First-principles data

* monoclinic hafnium(IV) oxide, Ca_Hf–N_O, charge 0, spin 1/2, on the O site with 3 Hf at a mean 2.08 Å, about C1 symmetry, nucleus: Hf with 6 O at 2.05 to 2.25 Å and 1 N at 2.40 Å, 2.4 Å from the atom with the most spin: DFT-HSE06 (remark: the isotropic part lacks core polarization) principal ¹⁷⁷Hf hyperfine value (smallest in size) -6.94 MHz, principal ¹⁷⁷Hf hyperfine value (middle in size) -10.4 MHz, principal ¹⁷⁷Hf hyperfine value (largest in size) -12.2 MHz